compound & symmetry & functional & cell volume per atom [Å³/atom] \\
\hline
Zr6SiAs2 & P-62m & r²SCAN & 19.9 \\